Calculations on Ba<sub>9</sub>Ca<sub>3</sub>La<sub>4</sub>Fe<sub>8</sub>O<sub>30</sub> (space group P1, #1) with r2SCAN+U yield a density of 5.71 g/cm³ and an energy above competing phases of -2 meV/atom. With HSE06, we obtain for Mg<sub>17</sub>AlTe<sub>18</sub> (space group P2/m, #10) a calculated band gap of 2.8 eV. With r2SCAN+rVV10, we obtain for the (10-10) surface of TeS (space group P3<sub>2</sub>21, #154) a surface energy of 0.2 J/m². With HISS, we obtain for Li<sub>2</sub>ZnSiSe<sub>2</sub>S<sub>2</sub> (space group Pmn2<sub>1</sub>, #31) a calculated band gap by HISS of 4.12 eV and a calculated excess of the least direct gap over the band gap by HISS of 0.10 eV. With HSE06, we obtain for Na<sub>3</sub>AgY<sub>4</sub>CdF<sub>18</sub> (space group P3, #143) a calculated band gap with spin-orbit coupling of 5.50 eV. With r2SCAN, we obtain for the (100) surface of β-NaFeO2-type cadmium germanium nitride an ionization potential of 5.4 eV. With r2SCAN, we obtain for GeSbTe<sub>2</sub>I (space group R-3m, #166) a bulk modulus of 19 GPa. Calculations on the (001) surface of NiAl<sub>3</sub>Si<sub>2</sub>O<sub>10</sub> (space group Pca2<sub>1</sub>, #29) (on: anion) with r2SCAN yield an adsorption energy of H on an anion of -1.45 eV. With r2SCAN, we obtain for the (100) surface of antiperovskite Ni<sub>3</sub>ZnC (remark: on the NiZn side of (100), next to Ni) a barrier to splitting adsorbed H2 in r2SCAN of 0.23 eV and a transition-state energy for splitting H2 in r2SCAN of -0.45 eV. Calculations on the (120) surface of Li<sub>2</sub>CaAl<sub>2</sub>O<sub>2</sub>N<sub>2</sub> (space group P4<sub>2</sub>/m, #84) with r2SCAN yield a surface energy of 1.2 J/m². Calculations on TiV<sub>2</sub>O<sub>4</sub> (space group Fd-3m, #227) with HSE06 yield a net moment of 0.0 μB per atom. With r2SCAN, we obtain for the (031) surface of WNiBe (space group Imma, #74) (ISPIN = 1) a surface energy of 3.3 J/m².